GGA-PBE gives the (110) surface of ScGaAl2N4 (P4mm) (4.3 Å film) a γ_surf of 1.0 J/m². LDA predicts that the (11-20) surface of In2AlP2As (P3m1) (8.2 Å film) has an EA of 4.3 eV. GGA-PBEsol gives RuCo₂NiSi₈ (Cm) a DOS within ~0.4 eV of EF of 0.343 states/eV per atom. r²SCAN predicts that Sn substituting for Al (site 5 of 5) in InAl5N6 (Cm) (1 in 15) has an a of 11.80 angstrom, a length of lattice vector b of 3.191 angstrom, a c-axis length of 7.587 angstrom, a mean distance between the dopant and its 4 nearest neighbours of 2.131 angstrom and a lattice volume change on a per-atom basis of 2.935 %. GGA-PBE predicts that the (100) surface of Ti3Pt3Ge2Si (I-4m2) (8.4 Å film) has an EA of 4.2 eV. r²SCAN gives fluorite-type LuH₂(1 1 0) surface (Fm3̄m) (3.5 Å film) a work function φ of 2.5 eV. GGA-PBEsol predicts that a neutral lithium vacancy defect in KLiAgI₃ (Pmm2) (24-atom cell) has an average outward breathing displacement of the defect's nearest neighbours of -0.016 angstrom and a largest displacement magnitude among host-lattice atoms of 0.312 angstrom. HSE06@PBE gives the (010) surface of Ge2N2O (Cmc21) (5.8 Å film) a calculated direct band gap of 2.715 eV.